How well do first-principles methods describe CeAl4 (I4/mmm)?

### Lattice constant c
| source | value | notes |
|---|---|---|
| lab | 10.03 Å | D1_3 |
| lab | 10.1 Å | D1_3 |
| DFT-PBEsol | 11.31 Å | calculated |

### Density
| source | value | notes |
|---|---|---|
| lab | 4.253 g/cm³ | tetragonal, X-ray density |
| DFT-r2SCAN | 4 g/cm³ | calculated |
| DFT-PBEsol | 4.151 g/cm³ | calculated |

### Lattice constant a
| source | value | notes |
|---|---|---|
| lab | 4.37 Å | body-centred tetragonal |
| DFT-PBEsol | 4.187 Å | calculated |